| formula | symmetry | theory | remark | conduction-band effective mass [m_e] |
|---|---|---|---|---|
| CaMg3Se4 | Cm | DFT (r2SCAN) | - | 0.24 |
| monoclinic La3ScSe4O4 | C2, no. 5 | DFT (r2SCAN) | doubtful | 0.50 |
| Sc2H2FBr3 | P3m1 | r2SCAN+D3(BJ) | - | 3.19 |
| rhombohedral Sb2S2Te | R-3m, no. 166 | PBEsol+D3 | - | 0.11 |
| orthorhombic Rb2TlKH4 | Cmmm, no. 65 | r2SCAN+D3(BJ)-ATM+SOC | - | 0.59 |
| orthorhombic SrMg3S4 | Cmmm, no. 65 | mBJ | - | 0.39 |
| monoclinic K2LiScI5Br | Cm, no. 8 | DFT (PBEsol) | doubtful | 1.67 |
| tetragonal MgCd2ZnS4 | P-42m, no. 111 | DFT (PBEsol) | - | 0.17 |
| monoclinic Ba2WO5 | C2/c, no. 15 | DFT (PBEsol) | - | 0.77 |
| cubic Ba4Te3O | Pm-3m, no. 221 | OFR2 | - | 0.39 |
| Sc2Se2O6ClF | Pm | DFT (r2SCAN) | - | 1.98 |
| cubic MgZrIrTl | F-43m, no. 216 | DFT (PBEsol) | - | 1.07 |
| cubic Na3NbSe4 | I-43m, no. 217 | r2SCAN-L | - | 1.02 |
| trigonal Ba2H2O2ClBr | P3m1, no. 156 | OFR2 | - | 0.41 |
| RbLi2VO4 | I-42m | LDA+U | - | 3.81 |
| Al4S4TeSe | Cm | DFT (LDA) | - | 0.51 |
| tetragonal Ag2CdSiS4 | I-42m, no. 121 | optPBE-vdW | - | 0.18 |
| Pb3SnO6 | R-3 | DFT (r2SCAN) | - | 2.38 |
| monoclinic Ba5N2S2 | C2/m, no. 12 | DFT (PBEsol) | - | 0.35 |
| monoclinic Na4HClBr2 | P2/m, no. 10 | SOGGA | - | 0.57 |
| rhombohedral CsBiTe2 | R-3m, no. 166 | DFT (LDA) | - | 0.13 |
| trigonal In3GaAl2As6 | P3m1, no. 156 | MS-B86bl | doubtful: the gap is so narrow that the bands may be inverted | 0.03 |
| cubic ZrRuTe | F-43m, no. 216 | SCAN+rVV10 | - | 0.32 |
| monoclinic Sc2MnNbO7 | Cm, no. 8 | hybrid DFT (HSE06) | doubtful | 5.92 |